First-principles data

Formula; Symmetry; Case; Method; Remark; Result
zincblende InP; #216; Mn_In defect, charge -1, spin 5/2, about Td symmetry, nucleus: P with 4 In at 2.56 Å, 10.55 Å from the atom with the most spin, mean of 12 alike; r2SCAN on HSE06 geometries; -; N↑ − N↓ in the atom's Voronoi cell 0.002 electrons
alpha-GaN; -; S_N-Li_Ga pair, charge 0, spin 1/2, about Cs symmetry, nucleus: N with 4 Ga at 1.94 to 1.96 Å, 3.0 Å from the atom with the most spin, mean of 2 alike; PBEsol on HSE06 geometries; -; "¹⁴N isotropic hyperfine coupling constant 2.35 MHz; nitrogen-14 anisotropic hyperfine parameter (A∥ − a)/2 2.64 MHz; e²Qq/h (¹⁴N) 0.18 MHz; N↑ − N↓ in the atom's Voronoi cell 0.050 electrons"
cristobalite-like GeSe2; #122; Nb_Ge defect; HSE; this method missed its lab check; "highest thermodynamically stable charge state 1 e; lowest stable defect charge state -2 e"
As-for-Si substitution at the bilayer-graphene/Pnma NiSi(010) coincidence interface; -; substituting for Si 1.4 Å from the interface plane, one solute atom per 1.13 nm², matched at 4:21 surface cells, rotated by 12.6°, graphene strained by 2.4% and 1%; r2SCAN+rVV10; "not checked against measurements; an idealized interface, with no sites tried inside the graphene"; ΔE_seg from a substitutional site in bulk NiSi (negative = attractive) -0.97 eV
zincblende ZnS; #216; v_S defect, μ_tot(q = +2) = 0 μB, μ_tot(q = +1) = 1 μB; HSE; "one charge is never the lowest (negative U); such values missed their lab check"; "Franck–Condon energy E_FC in final charge state +2, from the ground-state geometry of initial charge state +1 1.11 eV; electron–phonon coupling strength (Huang–Rhys factor) in charge state +2, from the geometry of charge state +1 87; effective harmonic phonon energy of the q = +2 potential energy curve in the +2/+1 configuration coordinate diagram 12 meV; Franck–Condon energy E_FC in final charge state +1, from the ground-state geometry of initial charge state +2 0.94 eV; electron–phonon coupling strength (Huang–Rhys factor) in charge state +1, from the geometry of charge state +2 71; effective harmonic phonon energy of the q = +1 potential energy curve in the +2/+1 configuration coordinate diagram 12 meV"
wurtzite AlN; #186; O_N-Ge_Al pair, charge -2, atom: Ge with 3 N at 2.11 to 2.52 Å and 2 Al at 2.70 Å, part of the defect; r²SCAN; -; Ge Bader charge q (ground state) -0.12 e
organosilicate glass (SiCOH) with one methyl group to three Si (modelled as Si30C10O55H30); -; reaction Si-CH3 + H2S → Si-SH + CH4 of one molecule with one Si-CH3 bond, at one 1.83 Å bond picked as typical, with the attacked Si bonded to 3 O and 1 C, and the leaving C to 3 H and 1 Si at angles of 110°, 111° and 112° to the bond; r2SCAN+rVV10; "not checked against measurements; the glass is a bond-switching model"; pre-reactive complex energy relative to the separated reactants (free molecule and empty glass) -0.42 eV
amorphous In-Ga-Zn-O (In:Ga:Zn = 2:3:1); -; "In atom (bonded to 5 O; 3.47 Å from the defect) at an O vacancy (charge 0; the missing O was bonded to 1 In, 1 Ga and 1 Zn; nearest metals In at 1.8 Å, Ga at 2.0 Å, Zn at 2.2 Å, In at 3.3 Å and In at 3.5 Å)"; HSE06 on r2SCAN geometries; "such values missed their lab check, which had only other elements; a learned potential made the glass; includes a lasting rearrangement of the glass"; C_Q(¹¹⁵In) 201 MHz
hydrogenated amorphous silicon-carbon alloy (a-SiC:H) with 42 at.% H (model composition Si40C44H60); -; reaction Si-Si + H2S → Si-SH + H-Si of one molecule with one Si-Si bond, at one 2.39 Å bond picked for a low product, with the attacked Si bonded to 2 C and 2 Si, and the leaving Si to 1 H, 2 C and 1 Si at angles of 98°, 116° and 116° to the bond; rev-vdW-DF2 on r2SCAN+rVV10 geometries; "not checked against measurements; the glass is a bond-switching model"; pre-reactive complex energy relative to the separated reactants (free molecule and empty glass) 0.42 eV
amorphous In-Ga-Zn-O (In:Ga:Zn = 10:1:1); -; "O atom (bonded to 3 In; 1.51 Å from the defect) at interstitial H (charge +1; as a hydroxyl; nearest metals In at 2.6 Å, In at 2.6 Å, Zn at 2.7 Å, In at 2.8 Å and In at 3.3 Å)"; LAK on r2SCAN geometries; "such values missed their lab check; a learned potential made the glass"; C_Q(¹⁷O) -3.26 MHz
wet chemical oxidation of the Cd-Se bond in CdSe (cluster model Cd(OH)(H2O)2-SeH) by aqueous Br2; -; explicit solvation by 3 extra waters, 1 molar etchant, oxidation in more than one elementary step; ωB97M-V/C-PCM//B3LYP-D4; "this method missed its lab check; no saddle was found, so a constrained structure stands in for it; includes the metal's uptake of water; the metal may hold too few waters"; "Gibbs energy of activation Δ‡G for TS1 measured from the isolated reactants (formation of the Se-Br bond, 25 °C) -4.1 kJ mol⁻¹; ΔG‡ for Se-Br bond formation via TS3 measured from the separated reactants at 25 °C -87.9 kJ mol⁻¹"
baddeleyite (ZrO2); -; Sr_Zr-Nb_Zr pair, global-minimum configuration found for each charge state; HSE; "the supercell may bias an open shell's anisotropy; its two charges lie on unlike sites or axes; it may have changed its form; not checked against measurements"; CTL (-1/-2) referenced to the valence band edge, -2% in-plane biaxial strain on (001) 4.499 eV